DFT results

β-cobalt(1 1 1) surface (16.0 Å film) was studied in DFT-PBEsol, where its vacuum work function equals 5.17 eV. Experiment gives Co (fcc, Fm-3m) a work function of 5 eV.

Within DFT-PBE, a (0001) film of Sb (about 11 Å thick) (remark: doubtful) is found to have a vacuum work function of 4.49 eV.

A sheet of WMo3Se2Te6 [Pm] (2 layers) was studied in PBE+D3(BJ) (remark: doubtful), where its vacuum work function equals 4.76 eV.

Within RPBE, orthorhombic platinum silicide(0 1 0) surface [Pnma] (9.0 Å film) is found to have a vacuum work function of 4.89 eV. As measured, PtSi (Pnma) has a work function of 5.4 eV (approximate mid-value of reported values).

The (10-11) surface of Ag [R-3m] (9.8 Å film) was studied in DFT-r2SCAN, where its vacuum work function equals 4.37 eV. Measurements on Ag (fcc, Fm-3m) find a work function of 4.3 eV.

Within DFT-PBE, trigonal tellurium(0001) surface [P3_121] (9.9 Å film) is found to have a vacuum work function of 4.48 eV. In experiments on Te (P3121), the work function is 4.73 eV (thermal work function).

HfZrC2(1 1 0) surface [P4/mmm] (4.7 Å film) was studied in r2SCAN+SOC, where its vacuum work function equals 2.92 eV.

Sb2SeTe2(0 1 0) surface [Cm] (6.3 Å film) was studied in RPBE+D3, where its vacuum work function equals 4.31 eV.

A (100) film of Y2Ni2Ge (about 8 Å thick (on the ordered crystal's own axes)) was studied in DFT (LDA), where its vacuum work function equals 3.76 eV.

Ni2PAsS2(0 0 1) surface [P2_1] (16.9 Å film) was studied in DFT-PBE, where its vacuum work function equals 4.93 eV.

A sheet of In2SbCl [P-6m2] (2 layers) was studied in rev-vdW-DF2, where its vacuum work function equals 4.77 eV.

A (10-10) film of manganese bismuth (about 11 Å thick, with As for the outermost Bi) was studied in WC, where its vacuum work function equals 4.60 eV.

A (100) film of indium bismuthide (about 12 Å thick, with Sb for the outermost Bi) was studied in rSCAN, where its vacuum work function equals 4.36 eV.

Within r2SCAN+rVV10, ferric sulfide(0001) surface [R-3c] (9.1 Å film) (remark: doubtful) is found to have a vacuum work function of 5.16 eV.

Within DFT (LDA), a (001) film of SnBi (about 10 Å thick, with Al for the outermost Sn) is found to have a vacuum work function of 4.52 eV.

Y2Sc2InN5(1 0 0) surface [C2/m] (4.8 Å film) was studied in DFT-PBE, where its vacuum work function equals 3.17 eV.

Within DFT-PBE, a (010) film of IrPt (about 8 Å thick, with Ag for the outermost Ir) is found to have a vacuum work function of 4.86 eV.

Within PW91, hexagonal nickel(II) selenide(10-10) surface (6.3 Å film) is found to have a vacuum work function of 4.98 eV.

NiCu5(0 1 0) surface [C2/m] (7.2 Å film) was studied in DFT-PBEsol, where its vacuum work function equals 4.69 eV.

Within DFT-PBE, TiVCo2Si2(0 1 0) surface [P2_1/m] (3.6 Å film) is found to have a vacuum work function of 4.63 eV.

Within DFT-PBE, Nb2V2CN3(0 1 0) surface [Cm] (7.6 Å film) is found to have a vacuum work function of 3.68 eV.

Cu3Sn(0001) surface [P6_3/mmc] (4.3 Å film) was studied in vdW-DF-cx, where its vacuum work function equals 4.46 eV.

VTiCN(11-20) surface [R3m] (8.8 Å film) was studied in DFT (LDA), where its vacuum work function equals 4.13 eV.

A sheet of SnNb2S6 [C2/m] (1 layer) was studied in PBE+D3(BJ), where its vacuum work function equals 5.51 eV.